formula	space group	system	method	calculated gap between the highest occupied and lowest unoccupied levels [eV]
BeCdO₂	I4̄2d, no. 122	N_O, N doping level: 12.5%	PBEsol+SOC	0.173